## a shorted capacitor of tetragonal (P4mm) PbZr0.5Ti0.5O3 (001) between O-ended IrO2(101) electrodes, 11 cation planes thick, ending in (Zr,Ti)O2, ordered alloy, rutile IrO2 strained to fit the film, abrupt single-domain model
RPBE on r2SCAN+rVV10 geometries results
remark: the same calculation in HSE06 missed its lab check; the electrode is strained by up to 5.9%; an electrode reconstructed
electron injection barrier at the electrode from which the polarization points away: 1.69 eV
electron SBH at the interface on the head side of the polarization vector: 0.62 eV
hole injection barrier at the electrode from which the polarization points away: 0.79 eV
EF − EV at the interface that the polarisation points towards: 1.87 eV

## a shorted capacitor of polar (Pca21) Hf0.5Zr0.5O2 (111) between Ru(0001) electrodes, 6 cation planes thick, ordered alloy, hcp Ru strained to fit the film, abrupt single-domain model, polarization counted from cubic fluorite, with Ta in place of the metal of the electrode's first plane at its top interface, polarized toward the top interface
LDA on r2SCAN+rVV10 geometries results
remark: the same calculation in HSE06 missed its lab check; the film became distorted at an interface
electron injection barrier at the electrode from which the polarization points away: 1.44 eV
electron SBH at the interface on the head side of the polarization vector: 0.97 eV
hole injection barrier at the electrode from which the polarization points away: 2.52 eV
EF − EV at the interface that the polarisation points towards: 3.00 eV

## wurtzite-type Al0.86B0.14N(0001) capacitor with N-terminated TaN(111) electrodes at zero bias, 8-cation-layer film, minority cations ordered in zigzag chains, rocksalt TaN electrodes strained to the film lattice, monodomain
r2SCAN+rVV10 results
remark: the same calculation in HSE06 missed its lab check; an electrode reconstructed; an interface reacted
electron injection barrier at the electrode from which the polarization points away: 3.25 eV
electron SBH at the interface on the head side of the polarization vector: 3.97 eV
hole injection barrier at the electrode from which the polarization points away: 1.93 eV
EF − EV at the interface that the polarisation points towards: 1.21 eV

## shorted metal-ferroelectric-metal structure of Pca2_1 Hf0.5Zr0.5O2(001) with Ti-terminated TiN(111) as top and bottom electrodes, 8 cation planes thick, ordered alloy, rock-salt TiN strained to fit the film, abrupt single-domain model, polarization counted from cubic fluorite, with 1 O removed for each outermost cation at its top interface, polarized away from the top interface
HSE06 band edges on the r2SCAN+rVV10 line-up results
remark: this method missed its lab check; the film became distorted at an interface
electron SBH at the interface on the head side of the polarization vector: 0.85 eV

## wurtzite-type Al0.67Sc0.33N(0001) capacitor with Ti-terminated TiN(111) electrodes at zero bias, 8 cation planes thick, ordered alloy with zigzag chains of the rarer cation, rock-salt TiN strained to fit the film, single domain, with Mg in place of all the outermost cations at its top interface, polarized toward the top interface
PBEsol with a finer k-mesh on r2SCAN+rVV10 geometries results
remark: the same calculation in HSE06 missed its lab check; the electrode is strained by up to 5.6%; an interface reacted
electron injection barrier at the electrode from which the polarization points away: 0.35 eV
electron SBH at the interface on the head side of the polarization vector: 0.92 eV
hole injection barrier at the electrode from which the polarization points away: 2.41 eV
EF − EV at the interface that the polarisation points towards: 1.84 eV

## short-circuited metal-insulator-metal stack (metal: Pt(111), insulator: wurtzite AlN(0001)), 8 cation planes thick, fcc Pt strained to fit the film, abrupt single-domain model, with 2/3 N added for each outermost cation at its top interface, polarized toward the top interface
PBEsol with a finer k-mesh on r2SCAN+rVV10 geometries results
remark: the same calculation in HSE06 missed its lab check; an electrode reconstructed
electron injection barrier at the electrode from which the polarization points away: 2.99 eV
electron SBH at the interface on the head side of the polarization vector: 2.77 eV
hole injection barrier at the electrode from which the polarization points away: 1.22 eV
EF − EV at the interface that the polarisation points towards: 1.44 eV

## wurtzite-type Ga0.67Sc0.33N(0001) capacitor with Hf-terminated HfN(111) electrodes at zero bias, 8-cation-layer film, minority cations ordered in zigzag chains, rocksalt HfN electrodes strained to the film lattice, monodomain
HSE06 band edges on the r2SCAN+rVV10 line-up results
remark: this method missed its lab check; an interface reacted; sensitive to the k-mesh
electron injection barrier at the electrode from which the polarization points away: 1.73 eV
electron SBH at the interface on the head side of the polarization vector: 1.44 eV
hole injection barrier at the electrode from which the polarization points away: 2.54 eV
EF − EV at the interface that the polarisation points towards: 2.83 eV

## (0001)-oriented wurtzite Al0.86Sc0.14N between short-circuited (110)-oriented WSi2 electrodes, 8 cation planes thick, ordered alloy with zigzag chains of the rarer cation, tetragonal WSi2 strained to fit the film, abrupt single-domain model
RPBE on r2SCAN+rVV10 geometries results
remark: the same calculation in HSE06 missed its lab check; the electrode is strained by up to 7.7%; an electrode reconstructed
electron injection barrier at the electrode from which the polarization points away: 1.48 eV
electron SBH at the interface on the head side of the polarization vector: 1.88 eV
hole injection barrier at the electrode from which the polarization points away: 2.16 eV
EF − EV at the interface that the polarisation points towards: 1.76 eV

## short-circuited Rh/o-Hf0.5Zr0.5O2/Rh heterostructure (polar Pca2_1 phase, all layers (111)-oriented), 6 cation planes thick, ordered alloy, fcc Rh strained to fit the film, abrupt single-domain model, polarization counted from cubic fluorite, with 1/2 O removed and 1/2 N added for each outermost cation at its top interface, polarized away from the top interface
RPBE on r2SCAN+rVV10 geometries results
remark: the same calculation in HSE06 missed its lab check
electron injection barrier at the electrode from which the polarization points away: 1.66 eV
electron SBH at the interface on the head side of the polarization vector: 1.96 eV
hole injection barrier at the electrode from which the polarization points away: 2.47 eV
EF − EV at the interface that the polarisation points towards: 2.18 eV

## slab of hexagonal wurtzite AlN(0001) in contact on both sides with the (0001) surface of short-circuited ruthenium electrodes, 8 cation planes thick, hcp Ru strained to fit the film, abrupt single-domain model, with 1/3 N added for each outermost cation at its top interface, polarized away from the top interface
LDA on r2SCAN+rVV10 geometries results
remark: the same calculation in HSE06 missed its lab check
electron injection barrier at the electrode from which the polarization points away: 2.14 eV
electron SBH at the interface on the head side of the polarization vector: 2.80 eV
hole injection barrier at the electrode from which the polarization points away: 2.20 eV
EF − EV at the interface that the polarisation points towards: 1.55 eV

## shorted metal-ferroelectric-metal structure of Pca2_1 Hf0.5Zr0.5O2(001) with Ta-terminated TaN(111) as top and bottom electrodes, 8-cation-plane film, ordered alloy, TaN (rock salt) strained in-plane to the film, abrupt interfaces, single domain, P referenced to cubic fluorite, top interface short of 1/2 O per outermost cation, P pointing toward the top interface
spin-polarized r2SCAN+rVV10 on geometries relaxed without spin results
remark: the same calculation in HSE06 missed its lab check; an electrode reconstructed
electron injection barrier at the electrode from which the polarization points away: 0.93 eV
electron SBH at the interface on the head side of the polarization vector: 0.56 eV
hole injection barrier at the electrode from which the polarization points away: 3.66 eV
EF − EV at the interface that the polarisation points towards: 4.04 eV

## Au(001) top electrode / P4mm PbTiO3(001) / SrO-terminated SrRuO3(001) bottom electrode stack under short-circuit conditions, thickness 17 cation planes, TiO2 ending, SrRuO3 (cubic perovskite) and Au (fcc) strained to fit the film, abrupt monodomain, downward polarization
PBEsol with a finer k-mesh on r2SCAN+rVV10 geometries results
remark: the same calculation in HSE06 missed its lab check; the top electrode is strained by up to 5.7%; sensitive to the k-mesh; carriers spilled into the film in r2SCAN+rVV10, so barriers and fields reflect a pinned band edge, not the interface
electron injection barrier at the electrode from which the polarization points away: 0.89 eV
electron SBH at the interface on the head side of the polarization vector: -0.26 eV
hole injection barrier at the electrode from which the polarization points away: 0.72 eV
EF − EV at the interface that the polarisation points towards: 1.87 eV

## a shorted capacitor of monoclinic (P21/c) HfO2 (001) between O-ended RuO2(100) electrodes, 8 cation planes thick, clamped to the polar phase's lattice, twofold axis a along the polar phase's long axis, rutile RuO2 strained to fit the film, single domain
RPBE on r2SCAN+rVV10 geometries results
remark: the same calculation in HSE06 missed its lab check; an electrode reconstructed; an interface reacted
average electron Schottky barrier of the top and bottom interfaces: 2.78 eV
EF − E_VBM (mean of both interfaces): 1.45 eV

## shorted capacitor of polar (Pca21) Hf0.5Zr0.5O2 (001) on Ti-ended TiN(111) and under Nb-ended NbN(111), 8 cation planes thick, ordered alloy, rock-salt TiN and rock-salt NbN strained to fit the film, abrupt single-domain model, polarization counted from cubic fluorite, polarized toward the top interface
PBEsol with a finer k-mesh on r2SCAN+rVV10 geometries results
remark: the same calculation in HSE06 missed its lab check; an electrode reconstructed; a band edge may be pinned at the Fermi level; electrons in the film probably pin an interface's barrier
electron injection barrier at the electrode from which the polarization points away: 0.68 eV
electron SBH at the interface on the head side of the polarization vector: 0.31 eV
hole injection barrier at the electrode from which the polarization points away: 3.34 eV
EF − EV at the interface that the polarisation points towards: 3.72 eV

## a shorted capacitor of polar (Pca21) Hf0.5Zr0.5O2 (001) between Mo(110) electrodes, 8 cation planes thick, ordered alloy, bcc Mo strained to fit the film, abrupt single-domain model, polarization counted from cubic fluorite, with Sr in place of all the outermost cations and 1 O removed for each outermost cation at its top interface, polarized toward the top interface
PBEsol with a finer k-mesh on r2SCAN+rVV10 geometries results
remark: the same calculation in HSE06 missed its lab check; the film became distorted at an interface
electron injection barrier at the electrode from which the polarization points away: 1.67 eV
electron SBH at the interface on the head side of the polarization vector: 2.29 eV
hole injection barrier at the electrode from which the polarization points away: 2.41 eV
EF − EV at the interface that the polarisation points towards: 1.79 eV

## short-circuited metal-insulator-metal stack (metal: Ni(111), insulator: wurtzite ZnO(0001)), 8 cation layers, fcc nickel pseudomorphic to the film, single ferroelectric domain, abrupt junctions
PBEsol on r2SCAN+rVV10 geometries results
remark: the same calculation in HSE06 missed its lab check; a band edge is near the Fermi level in r2SCAN+rVV10, so carriers may spill into the film
electron injection barrier at the electrode from which the polarization points away: -0.62 eV
electron SBH at the interface on the head side of the polarization vector: 0.04 eV
hole injection barrier at the electrode from which the polarization points away: 1.33 eV
EF − EV at the interface that the polarisation points towards: 0.66 eV

## tetragonal-phase (P4mm) KNbO3(001) with NbO2-terminated SrNbO3(001) top and bottom contacts shorted together, 17 cation planes thick, ending in KO, cubic perovskite SrNbO3 strained to fit the film, started as one domain, polarity named as it started
RPBE on r2SCAN+rVV10 geometries results
remark: the same calculation in HSE06 missed its lab check; the film split into two opposed domains, so its polarization and field are only means; sensitive to the k-mesh; carriers spilled into the film in r2SCAN+rVV10, so barriers and fields reflect a pinned band edge, not the interface; rough, as the potential in the film isn't linear
electron injection barrier at the electrode from which the polarization points away: -0.47 eV
electron SBH at the interface on the head side of the polarization vector: -0.47 eV
hole injection barrier at the electrode from which the polarization points away: 2.08 eV
EF − EV at the interface that the polarisation points towards: 2.08 eV

## short-circuited Ru(0001)/ZrO2(111)/Ru(0001) capacitor with a polar Pca2_1 film, 6 cation planes thick, hcp Ru strained to fit the film, abrupt single-domain model, polarization counted from cubic fluorite, with 1/2 N added for each outermost cation at its top interface, polarized away from the top interface
LDA on r2SCAN+rVV10 geometries results
remark: the same calculation in HSE06 missed its lab check
electron injection barrier at the electrode from which the polarization points away: 1.60 eV
electron SBH at the interface on the head side of the polarization vector: 1.56 eV
hole injection barrier at the electrode from which the polarization points away: 2.18 eV
EF − EV at the interface that the polarisation points towards: 2.21 eV

## shorted metal-ferroelectric-metal structure of Pca2_1 Hf0.5Zr0.5O2(001) with O-terminated IrO2(100) as top and bottom electrodes, 8 cation planes thick, ordered alloy, rutile IrO2 strained to fit the film, abrupt single-domain model, polarization counted from cubic fluorite, with 1/2 O removed and 1/2 F added for each outermost cation at its top interface, polarized away from the top interface
PBEsol with a finer k-mesh on r2SCAN+rVV10 geometries results
remark: the same calculation in HSE06 missed its lab check
electron injection barrier at the electrode from which the polarization points away: 2.35 eV
electron SBH at the interface on the head side of the polarization vector: 1.23 eV
hole injection barrier at the electrode from which the polarization points away: 1.67 eV
EF − EV at the interface that the polarisation points towards: 2.78 eV

## short-circuited Mo(110)/ZrO2(001)/Mo(110) capacitor with a polar Pca2_1 film, 8 cation planes thick, bcc Mo strained to fit the film, abrupt single-domain model, polarization counted from cubic fluorite, with 1/2 H added for each outermost cation at its top interface, polarized toward the top interface
RPBE on r2SCAN+rVV10 geometries results
remark: the same calculation in HSE06 missed its lab check
electron injection barrier at the electrode from which the polarization points away: 1.23 eV
electron SBH at the interface on the head side of the polarization vector: 1.16 eV
hole injection barrier at the electrode from which the polarization points away: 2.72 eV
EF − EV at the interface that the polarisation points towards: 2.79 eV

## short-circuited metal-insulator-metal stack (metal: Mo(110), insulator: wurtzite Al0.67Sc0.33N(0001)), 8 cation planes thick, ordered alloy with zigzag chains of the rarer cation, bcc Mo strained to fit the film, single domain, with Si in place of all the outermost cations at its top interface, polarized away from the top interface
r2SCAN+rVV10 results
remark: the same calculation in HSE06 missed its lab check; an interface reacted
electron injection barrier at the electrode from which the polarization points away: 0.83 eV
electron SBH at the interface on the head side of the polarization vector: 1.35 eV
hole injection barrier at the electrode from which the polarization points away: 2.35 eV
EF − EV at the interface that the polarisation points towards: 1.83 eV

## short-circuited Pt(001)/BaTiO3(001)/Pt(001) capacitor with a tetragonal P4mm film, TiO2-terminated, 17 cation planes thick, fcc Pt electrodes lattice-matched to the film, sharp monodomain model, top interface's terminal cations fully replaced by Hf, P pointing up, toward the top interface
RPBE on r2SCAN+rVV10 geometries results
remark: the same calculation in HSE06 missed its lab check; a band edge may be pinned at the Fermi level
electron injection barrier at the electrode from which the polarization points away: 0.28 eV
electron SBH at the interface on the head side of the polarization vector: 0.45 eV
hole injection barrier at the electrode from which the polarization points away: 1.63 eV
EF − EV at the interface that the polarisation points towards: 1.46 eV

## shorted ferroelectric capacitor with P4mm KNbO3(001) meeting the terminal Ni plane of NiAl(001) at both interfaces, 16 cation planes thick, ending in NbO2 below and KO above, CsCl-type NiAl strained to fit the film, abrupt single-domain model, polarized toward the top interface
LDA on r2SCAN+rVV10 geometries results
remark: the same calculation in HSE06 missed its lab check; sensitive to the k-mesh; carriers spilled into the film in r2SCAN+rVV10, so barriers and fields reflect a pinned band edge, not the interface
electron injection barrier at the electrode from which the polarization points away: -0.14 eV
electron SBH at the interface on the head side of the polarization vector: -0.25 eV
hole injection barrier at the electrode from which the polarization points away: 1.67 eV
EF − EV at the interface that the polarisation points towards: 1.77 eV

## short-circuited V/o-ZrO2/V heterostructure (polar Pca2_1 phase, all layers (111)-oriented), ferroelectric thickness 6 cation layers, mismatch strain applied to the bcc V metal, abrupt junctions, one domain, P referred to centrosymmetric cubic fluorite
PBEsol with a finer k-mesh on r2SCAN+rVV10 geometries results
remark: the same calculation in HSE06 missed its lab check; an electrode reconstructed
electron injection barrier at the electrode from which the polarization points away: 0.71 eV
electron SBH at the interface on the head side of the polarization vector: 0.84 eV
hole injection barrier at the electrode from which the polarization points away: 3.09 eV
EF − EV at the interface that the polarisation points towards: 2.96 eV

## short-circuited Pd(001)/PbZr0.5Ti0.5O3(001)/Pd(001) capacitor with a tetragonal P4mm film, 17 cation planes, (Zr,Ti)O2-terminated ordered alloy, face-centred cubic Pd strained to fit the film, abrupt monodomain
TASK on r2SCAN+rVV10 geometries results
remark: the same calculation in HSE06 missed its lab check; sensitive to spin
electron injection barrier at the electrode from which the polarization points away: 2.06 eV
electron SBH at the interface on the head side of the polarization vector: 0.68 eV
hole injection barrier at the electrode from which the polarization points away: 1.36 eV
EF − EV at the interface that the polarisation points towards: 2.74 eV

## a shorted capacitor of tetragonal (P4mm) PbTiO3 (001) between RuO2-ended SrRuO3(001) electrodes, 17 cation planes thick, ending in PbO, cubic perovskite SrRuO3 strained to fit the film, abrupt single-domain model, with La in place of all the outermost cations at its top interface, polarized away from the top interface, reached by spontaneous reversal from the opposite polarity
PBEsol on r2SCAN+rVV10 geometries results
remark: the same calculation in HSE06 missed its lab check; sensitive to spin; carriers spilled into the film in r2SCAN+rVV10, so barriers and fields reflect a pinned band edge, not the interface
electron injection barrier at the electrode from which the polarization points away: 0.51 eV
electron SBH at the interface on the head side of the polarization vector: -0.14 eV
hole injection barrier at the electrode from which the polarization points away: 1.16 eV
EF − EV at the interface that the polarisation points towards: 1.81 eV

## a shorted capacitor of tetragonal (P4mm) PbZr0.5Ti0.5O3 (001) between Rh(001) electrodes, 17 cation planes thick, ending in PbO, ordered alloy, fcc Rh strained to fit the film, single domain
r2SCAN+rVV10 results
remark: the same calculation in HSE06 missed its lab check; the electrode is strained by up to 6.0%; an interface reacted
electron injection barrier at the electrode from which the polarization points away: 1.19 eV
electron SBH at the interface on the head side of the polarization vector: 1.27 eV
hole injection barrier at the electrode from which the polarization points away: 1.61 eV
EF − EV at the interface that the polarisation points towards: 1.53 eV

## short-circuited Pt/o-Hf0.5Zr0.5O2/Pt heterostructure (polar Pca2_1 phase, all layers (111)-oriented), 6 cation planes thick, ordered alloy, fcc Pt strained to fit the film, abrupt single-domain model, polarization counted from cubic fluorite, with 1/2 O removed and 1/2 N added for each outermost cation at its top interface, polarized toward the top interface
PBEsol on r2SCAN+rVV10 geometries results
remark: the same calculation in HSE06 missed its lab check; an electrode reconstructed
electron injection barrier at the electrode from which the polarization points away: 2.08 eV
electron SBH at the interface on the head side of the polarization vector: 1.91 eV
hole injection barrier at the electrode from which the polarization points away: 1.95 eV
EF − EV at the interface that the polarisation points towards: 2.12 eV

## a shorted capacitor of polar (Pca21) HfO2 (001) between Mo(110) electrodes, 8 cation planes thick, bcc Mo strained to fit the film, abrupt single-domain model, polarization counted from cubic fluorite, with 1/2 O removed and 1/2 N added for each outermost cation at its top interface, polarized away from the top interface
PBEsol on r2SCAN+rVV10 geometries results
remark: the same calculation in HSE06 missed its lab check
electron injection barrier at the electrode from which the polarization points away: 1.81 eV
electron SBH at the interface on the head side of the polarization vector: 2.06 eV
hole injection barrier at the electrode from which the polarization points away: 2.59 eV
EF − EV at the interface that the polarisation points towards: 2.33 eV

## short-circuited W(110)/Hf0.5Zr0.5O2(001)/W(110) capacitor with a polar Pca2_1 film, 8 cation planes thick, ordered alloy, bcc W strained to fit the film, abrupt single-domain model, polarization counted from cubic fluorite, with Hf in place of all the outermost cations at its top interface, polarized toward the top interface
r2SCAN+rVV10 results
remark: the same calculation in HSE06 missed its lab check
electron injection barrier at the electrode from which the polarization points away: 1.53 eV
electron SBH at the interface on the head side of the polarization vector: 1.99 eV
hole injection barrier at the electrode from which the polarization points away: 3.09 eV
EF − EV at the interface that the polarisation points towards: 2.63 eV

## short-circuited W(110)/HfO2(001)/W(110) capacitor with a polar Pca2_1 film, 8 cation planes thick, bcc W strained to fit the film, abrupt single-domain model, polarization counted from cubic fluorite, with 1/2 O removed for each outermost cation at its top interface, polarized toward the top interface
PBEsol on r2SCAN+rVV10 geometries results
remark: the same calculation in HSE06 missed its lab check
electron injection barrier at the electrode from which the polarization points away: 1.47 eV
electron SBH at the interface on the head side of the polarization vector: 1.26 eV
hole injection barrier at the electrode from which the polarization points away: 2.90 eV
EF − EV at the interface that the polarisation points towards: 3.11 eV

## shorted capacitor of wurtzite Al0.67Sc0.33N (0001) on Pt(111) and under Ti(0001), 8 cation planes thick, ordered alloy with zigzag chains of the rarer cation, fcc Pt and hcp Ti strained to fit the film, single domain, polarized away from the top interface
RPBE on r2SCAN+rVV10 geometries results
remark: the same calculation in HSE06 missed its lab check; an electrode reconstructed; an interface reacted
electron injection barrier at the electrode from which the polarization points away: 0.99 eV
electron SBH at the interface on the head side of the polarization vector: 2.06 eV
hole injection barrier at the electrode from which the polarization points away: 2.16 eV
EF − EV at the interface that the polarisation points towards: 1.09 eV